| Formula | System | Theory | Remark | Result |
|---|---|---|---|---|
| hydrogen-passivated silicon (110) surface | neutral Te atom on Si's site, 1.25 nm² slab cell | RPBE//r²SCAN+rVV10 | r2SCAN+rVV10 missed its lab check; includes a rearrangement of the surface | segregation energy from the sixth atomic layer to the second atomic layer, negative if favourable -0.30 eV |
| clean GaN (101̄0) | neutral Ca atom on Ga's site, 1.32 nm² slab cell | HSE06-D3(BJ)//r²SCAN+rVV10 | r2SCAN+rVV10 missed its lab check | segregation energy from the sixth atomic layer to the second atomic layer, negative if favourable -0.50 eV; E(layer 3) − E(layer 6) -0.66 eV; ΔE_seg (L6 → L4), <0 favourable -0.59 eV |
| H-covered 4H-SiC(000-1) | neutral Sn atom on Si's site, 0.98 nm² cell | rev-vdW-DF2//r²SCAN+rVV10 | r2SCAN+rVV10 missed its lab check | segregation energy from the sixth atomic layer to the second atomic layer (negative if favourable) -0.17 eV; segregation energy from the sixth atomic layer to the fourth atomic layer (negative if favourable) 0.01 eV |
| clean GaAs(111)B-(2×2) surface | neutral Al atom on Ga's site, 1.66 nm² slab cell | HSE06-D3(BJ)//r²SCAN+rVV10 | r2SCAN+rVV10 missed its lab check | segregation energy from the sixth atomic layer to the second atomic layer, negative if favourable 0.00 eV; ΔE_seg (L6 → L4), <0 favourable -0.01 eV |
| (0001)-oriented 4H-SiC with its surface capped by H atoms | neutral P atom on C's site, periodic cell with a 0.98 nm² cross section | rev-vdW-DF2//r²SCAN+rVV10 | r2SCAN+rVV10 missed its lab check; a state is metallic, and so sensitive to the k-mesh | segregation energy from the sixth atomic layer to the second atomic layer (negative if favourable) -0.55 eV; segregation energy from the sixth atomic layer to the fourth atomic layer (negative if favourable) -0.11 eV |
| H-saturated 4H-SiC(0001̄) | neutral B atom on Si's site, 0.98 nm² slab cell | rev-vdW-DF2//r²SCAN+rVV10 | r2SCAN+rVV10 missed its lab check | segregation energy from the sixth atomic layer to the second atomic layer, negative if favourable -0.35 eV; ΔE_seg (L6 → L4), <0 favourable -0.01 eV |
| clean AlN(0001̄)-(2×2) surface with Al adatoms | neutral Ga atom on Al's site, 1.00 nm² slab cell | ωB97M-V//r²SCAN+rVV10 | r2SCAN+rVV10 missed its lab check | segregation energy from the sixth atomic layer to the second atomic layer, negative if favourable -0.11 eV; ΔE_seg (L6 → L4), <0 favourable 0.00 eV |
| clean AlN (101̄0) | neutral Be atom on Al's site, 1.23 nm² slab cell | HSE06-D3(BJ)//r²SCAN+rVV10 | r2SCAN+rVV10 missed its lab check; a carrier lies partly on the slab's underside; includes a rearrangement of the surface; may include the trapping of the dopant's carrier | segregation energy from the sixth atomic layer to the second atomic layer, negative if favourable -0.82 eV; ΔE_seg (L6 → L4), <0 favourable -0.62 eV |
| (0001̄)-oriented 4H-SiC with its surface capped by H atoms | neutral As atom on Si's site, periodic cell with a 0.98 nm² cross section | RPBE//r²SCAN+rVV10 | r2SCAN+rVV10 missed its lab check; a state is metallic, and so sensitive to the k-mesh; a structure isn't fully relaxed | segregation energy from the sixth atomic layer to the second atomic layer (negative if favourable) 0.19 eV |
| (0001̄)-oriented 4H-SiC with its surface capped by H atoms | neutral Ga atom on Si's site, periodic cell with a 0.98 nm² cross section | rev-vdW-DF2//r²SCAN+rVV10 | r2SCAN+rVV10 missed its lab check; a state is metallic, and so sensitive to the k-mesh | segregation energy from the sixth atomic layer to the second atomic layer (negative if favourable) 0.11 eV; segregation energy from the sixth atomic layer to the fourth atomic layer (negative if favourable) 0.02 eV |
| H/GaN(0001̄) | neutral Mg atom on Ga's site, 0.75 ML H coverage, 1.05 nm² surface cell | RPBE//r²SCAN+rVV10 | r2SCAN+rVV10 missed its lab check; may include the trapping of the dopant's carrier; the polar slab has an unscreened field | segregation energy from the sixth atomic layer to the second atomic layer, negative if favourable -0.27 eV; ΔE_seg (L6 → L4), <0 favourable -0.03 eV |
| (0001̄)-oriented 4H-SiC with its surface capped by H atoms | neutral Ge atom on Si's site, periodic cell with a 0.98 nm² cross section | HSE06-D3(BJ)//r²SCAN+rVV10 | r2SCAN+rVV10 missed its lab check | segregation energy from the sixth atomic layer to the second atomic layer (negative if favourable) -0.04 eV; segregation energy from the sixth atomic layer to the fourth atomic layer (negative if favourable) 0.03 eV |